DFT results

Compound & Symmetry & Functional & Result \\
\hline
Er4 Ge6 Rh7 & Im-3m & r2SCAN & mean Bader atomic volume of erbium 14.2 Å3; mean Bader atomic volume of rhodium 18.2 Å3; mean Bader atomic volume of germanium 17.0 Å3 \\
Ca3 S8 Sr3 Ti1 & R-3m & r2SCAN+rVV10 & mean Bader atomic volume of strontium 18.6 Å3; mean Bader atomic volume of calcium 13.5 Å3; mean Bader atomic volume of titanium 9.3 Å3; mean Bader atomic volume of sulfur 33.6 Å3 \\